First-principles data

We ran DFT-PBEsol on Re6CoNi [P-6m2] and found that its volume per atom is 14 Å³ per atom.